At the r²SCAN level, Ta5Co4Mo (space group P4/mmm) shows a calculated density of 14.14 g/cm³, an average nearest-neighbour interatomic distance of 2.657 Å, a lattice parameter a of 3.176 Å, a unit-cell edge length c of 14.39 Å and an average nearest-neighbor distance at the 8-coordinate Co site of 2.652 Å.